r2SCAN run on Fe1 Zr3 (110) (space group P4/mmm), 4.5 Å thin film (remark: doubtful) finished: largest atomic spin magnetic moment = 1.766 μB
HSE06 run on Ba2 F6 Ni1 (space group P-3m1) finished: largest atomic spin magnetic moment = 1.790 μB [experiment: Ba2 F6 Ni1 (tetragonal, I4/mmm): ordered moment = 1.9 μB (for Ni, 4.2 K)]